* c-In$_2$O$_3$, $\mathrm{F_{i}}$ defect, spin magnetic moments of 1 and 0 μB in charge states 0 and -1, respectively: DFT (r2SCAN) (remark: from an extrapolated curve; such values missed their lab check) energy released on relaxing charge state 0 from the equilibrium geometry of charge state -1 to its own 0.80 eV
* silicon-rich hydrogenated amorphous silicon nitride (SiN:H) with 13% H (modelled as Si52N56H16), reaction Si-Si + H2 → Si-H + H-Si of one molecule with one Si-Si bond, at one 2.37 Å bond picked as typical, with the attacked Si bonded to 1 H, 2 N and 1 Si, and the leaving Si to 2 N and 2 Si at angles of 105°, 115° and 124° to the bond: PBE0-D3(BJ) on r²SCAN+rVV10 geometries (remark: barely checked against measurements; the glass is a bond-switching model; other bonds change too; probably about 0.2 eV too low, to judge by coupled cluster on molecules; the highest of 2 saddles; a higher saddle may lie on the way) TS energy (relative to the isolated molecule and bare glass) 2.28 eV, E$_{TS}$ − E(lowest state of the molecule beside the bond) 0.79 eV
* reactant complex of the gas-phase abstraction Mo(PhEt)2 + CH3 → Mo(cyclo[C(CHCH3)CHCHCHCHCH])(PhEt) + CH4, doublet; PhEt: ethylbenzene: r²SCAN-D4//ωB97X-D3(BJ) (remark: not checked against measurements) ΔH_298 with respect to the isolated reactants -4.3 kJ/mol
* gas-phase reaction RuCp2 + Si(NH2)(OSiH3)3 → Ru(NH2)Cp + Si(OSiH3)3(cyclo[CHCHCHCHCH]), second reactant: a molecular model of an amino group on oxide; surface modeled: silicon oxynitride: ωB97M-V//ωB97X-D3(BJ) (remark: another of the model's groups binds in the highest saddle, which may lie too low) Eckart tunneling coefficient of the highest-lying transition state at 100 °C 1, Eckart tunneling coefficient of the highest-lying transition state at 200 °C 1, Eckart tunneling coefficient of the highest-lying transition state at 300 °C 1, Eckart tunneling coefficient of the highest-lying transition state at 400 °C 1
* m-HfO$_2$, $\mathrm{Cu_{i}}$–$\mathrm{Lu_{Hf}}$ center, charge -2, atom: Lu with 7 O at 2.20 to 2.33 Å and 1 Cu at 2.60 Å, part of the defect: DFT (r2SCAN) net Bader charge on Lu in the ground state 2.14 e
* one F atom replacing one O atom in amorphous Ga-Zn oxide (Ga:Zn atomic ratio 1:2), mean over 3 sites with 3 Zn around the defect's anion, Fermi level at the conduction band minimum, against ½F2 and ½O2: hybrid DFT (HSE06) (remark: a learned potential made the glass; not checked against measurements; some of its traps are shallow in r2SCAN, and may ionise in a larger cell) E$_{form}$, charge state -1 0.47 eV
* bare Ru(0001), band of the symmetric Ru-C stretch of CH3 bonded to three Ru (3 modes per cell) at the reacting site after the step AlMe2* → AlMe* + Me* (earlier: AlMe3 monomer dissociates at its bond to Me), 1.0 nm² cell: r²SCAN+rVV10 (remark: such values missed their lab check in r2SCAN+rVV10; one Me had left the Al atom beforehand, which the equation doesn't show; the product may have lower forms) intensity-weighted average harmonic wavenumber 378 cm-1, harmonic wavenumber after deuteration (H → D) 352 cm-1
* near-interface oxygen interstitial in SiO$_2$/4H-SiC(11$\bar{2}$0), 0.0 Å deep in a-SiO$_2$ from interface 1, 3 Si bonded in charge state +2, 2 Si bonded in charge state -2, E$_F$ = VBM of 4H-SiC, O$_2$-molecule chemical potential: HISS (remark: one site in one model; the defect moves or rebonds away from this site; not checked against measurements) E$_{form}$(q = -1) 2.77 eV, E$_{form}$(q = -2) 5.17 eV
* gaseous TiEtCl2, name: dichloro(ethyl)titanium: binary-encounter-Bethe (BEB) theory on G0W0 levels//ωB97X-D3(BJ) (remark: not checked against measurements) ionization rate constant K$_{iz}$ for Maxwellian electrons at T$_e$ = 2 eV 4.4e-16 m³/s, ionization rate constant K$_{iz}$ for Maxwellian electrons at T$_e$ = 3 eV 3.6e-15 m³/s, ionization rate constant K$_{iz}$ for Maxwellian electrons at T$_e$ = 5 eV 2.4e-14 m³/s, ionization rate constant K$_{iz}$ for Maxwellian electrons at T$_e$ = 10 eV 1.2e-13 m³/s
* Co [P63/mmc], (30-31) surface, unreconstructed, terrace ending in a close pair of planes, vicinal to (10-10), second lowest-energy edge termination in PBEsol, whose least coordinated atom is Co with 6 neighbours: LDA on rescaled PBEsol geometries (remark: not checked against measurements) surface energy per unit area 3.3 J m-2 [experiment: Co (Fm-3m): mean surface energy 1.95 J/m² (solid at melting point)]
* corundum (Al$_2$O$_3$), $\mathrm{Mg_{Al}}$–$\mathrm{F_{O}}$ center, charge +1, spin 1/2, about C1 symmetry, nucleus: Al with 6 O at 1.85 to 1.95 Å, 1.94 Å from the atom with the most spin: r²SCAN on HSE06 geometries (remark: HSE06, which gave the structure, may spread the hole too far; the isotropic part lacks core polarization) ²⁷Al Fermi contact coupling A$_{iso}$ -13.5 MHz, axial part b of the aluminum-27 hyperfine interaction (A∥ = A$_{iso}$ + 2b) 0.61 MHz
* a-SiO$_2$ with 4.1 surface OH sites per nm², etch step (*O)SiF3 + HCl(g) + NH3(g) → *OH + NH3(g) + SiClF3(g) (HCl breaking the last Si-O back bond, with NH3 as the proton's relay; once the site has reacted with 2 HF), initial coordination shell of the reacting Si: 3 F at 1.56, 1.57 and 1.57 Å plus 1 O at 1.60 Å, scissile bond 1.60 Å, supercell area 1.45 nm²: HSE06-D3(BJ)//r²SCAN+rVV10 (remark: not checked against measurements; one patch of a glass that a learned potential made; one site of one small amorphous model; the product is barely a minimum; the surface is metastable, as it has a lower form) energy change on forming the adsorbed products from the separated reactants -0.42 eV, total desorption energy of the two gaseous products 0.74 eV
* gas-phase addition W((CH$_3$)$_3$CN)2(N(CH$_3$)$_2$)2 + N$_2$H$_4$ → W((CH$_3$)$_3$CNH)((CH$_3$)$_3$CN)(N(CH$_3$)$_2$)2(NH$_2$NH): transition-state theory with Eckart tunneling on PBE0-D3(BJ)//ωB97X-D3(BJ) (remark: not checked against measurements; may be far slower at low pressure) log10 of the bimolecular rate constant in cm³/(molecule·s) at 100 °C (high-pressure limit) -26.2, log10 of the bimolecular rate constant in cm³/(molecule·s) at 200 °C (high-pressure limit) -24.1, log10 of the bimolecular rate constant in cm³/(molecule·s) at 300 °C (high-pressure limit) -22.7, log10 of the bimolecular rate constant in cm³/(molecule·s) at 400 °C (high-pressure limit) -21.5
* hexagonal Ti$_3$SiC$_2$ [No. 194], Nb diffusing by the vacancy mechanism, replacing silicon, with a silicon-site vacancy as its partner: RPBE on r²SCAN geometries (remark: the same calculation in r2SCAN missed its lab check) activation energy of diffusion at a fixed vacancy concentration 1.05 eV
* beta-Ga$_2$O$_3$, $\mathrm{V_{O}}$–$\mathrm{Ti_{Ga}}$ center, 6 O around the Ga site (mean 2.00 Å) and 3 Ga around the O site (mean 1.87 Å), M = 0 μ_B for charge +1, 1 μ_B for charge 0: DFT (r2SCAN) (remark: the pair isn't bound at some charges; such values missed their lab check) energy released on relaxing charge state +1 from the equilibrium geometry of charge state 0 to its own 1.04 eV, electron–phonon coupling strength (Huang–Rhys factor) in charge state +1, from the geometry of charge state 0 26, effective vibrational energy ħΩ of the charge +1 state along the +1/0 configuration coordinate 34 meV, effective vibrational energy ħΩ of the charge 0 state along the +1/0 configuration coordinate 33 meV
* cubic RhAl [No. 221], diffusion of interstitial P, highest-energy transition state of 3D migration, P with 3 Al and 2 Rh neighbors, host Al off-site: DFT (r2SCAN) q$_{Bader}$(P) -1.17 e, V$_{Bader}$(P) 15.6 Å³
* InGaZnO4 [P2/m], Mg on Zn's site next to a vacancy of In, with its cations ordered, on the In site with 6 O neighbours at a mean 2.19 Å, net spin 2 μB at charge -1 and 1 μB at charge -2: HISS + one-dimensional multiphonon theory with HSE06 coupling (remark: the same atoms are lower as another defect; from an extrapolated curve; near or past the s-wave limit, so it only shows fast capture; such values missed their lab check badly, and real capture can be far faster) direct nonradiative multiphonon hole capture cross section at T = 300 K, initial charge state -2 3.3e-14 cm²
* hexagonal La$_2$O$_3$ [No. 164], $\mathrm{Zn_{La}}$ defect, charge +2, spin 3/2, about C3v symmetry, nucleus: La with 7 O at 2.34 to 2.76 Å, 2.75 Å from the atom with the most spin, mean of 3 alike: DD-PBE0 on HSE06 geometries (remark: a lower, rearranged state exists; the ground state is unsure; the isotropic part lacks core polarization) A$_{iso}$(¹³⁹La) -7.59 MHz, lanthanum-139 axial hyperfine parameter b (with A∥ = a + 2b) 0.63 MHz
* magnesium on the gallium site near the interface of a-HfO$_2$ on a-InGaZnO$_4$, 3.1 Å into the a-InGaZnO$_4$ from interface 1: HISS (remark: one site in one model; a metastable level in HSE06; involves a charge at which the stack's own anions bond to each other; the same calculation in HSE06 missed its lab check) (+1/0) charge transition level above the VBM of amorphous InGaZnO$_4$ 2.37 eV
* reaction AlH3(N(CH3)3)* → AlH3* + N(CH3)3* on Al-terminated Al3Ta(110) precovered with 17.9 Ta per nm², cell cross-section 1.4 nm^2: harmonic transition-state theory on optB88-vdW//rev-vdW-DF2 (remark: the same calculation in rev-vdW-DF2 missed its lab check on clean surfaces' barriers; may be too fast, as any rise to the separated fragments isn't counted; further bonds break past the saddle) log10 of the reactive sticking coefficient at 300 °C 0.0
* HfO$_2$ (monoclinic, (001) orientation) on SiO$_2$ (amorphous), Hf atom (bonded to 6 O at 2.04 to 2.17 Å; 2.2 Å from the defect's centre; 6.2 Å into the monoclinic HfO2 from the other interface) at an O vacancy (charge +1; spin moment 1 μB; 5.9 Å into the monoclinic HfO2 from the interface) in a stack: PBEsol ΔSCF on HSE06 geometries (remark: atoms' shifts narrowly missed their lab check; one small model of the interface; includes a move of the unpaired electrons, which photoemission may not show; the frozen core made Hf's shifts 21% too large in test molecules) Hf 4f ΔBE, final-state part (with defect minus without, same atom) -0.26 eV
* one Cl atom replacing one O atom in amorphous In-Ga oxide (In:Ga atomic ratio 1:2): HSE06 (relaxed in HSE06) (remark: a learned potential made the glass; not checked against measurements; a lower hop is often missed; one hop doesn't show how mobile it is) σ(E$_a$) over sites, lowest single hop of Cl, q = +1 0.80 eV
* amorphous 2:3:1 indium-gallium-zinc oxide, mean spectrum of 8 random O atoms, defect-free, melt-quenched sample 2, broadened by 1 eV, energy scale aligned to the experimental peak of ZnO: LAK with a full core hole on r²SCAN geometries (remark: not checked against measurements; a learned potential made the glass) absolute height of the 1st of 2 peaks in the oxygen K-edge absorption spectrum 1.00 Mb, maximum cross-section σ$_{max}$ of O K-edge absorption peak 2 of 2 0.80 Mb
* bare W(110), C atom (bonded to H and 2 C, and to 2 W of the surface) of intact adsorbed ZrCp(NMe2)3, coverage 0.88 per nm²: r²SCAN+rVV10 (remark: partly dissociated, with a bond stretched by over 18%) r(C-H) 1.10 Å, smallest bonded C–C distance 1.47 Å, length of the longest carbon–carbon bond 1.50 Å, shortest C–W_surf bond distance 2.29 Å, C-W bond length to surface (max) 2.72 Å, height h above the top non-H atom of the adsorbate-free slab 2.0 Å